Simulation summary

According to HSEsol, Zr$_{4}$C$_{2}$TeSe [P-6m2, hexagonal] has a theoretical band gap of 0.00 eV. At the vdW-DF2 level, the (100) facet of VIr$_{8}$Ni$_{2}$ [C2/m, monoclinic] (t$_{film}$ = 19.5 Å) shows a theoretical band gap of 0.00 eV.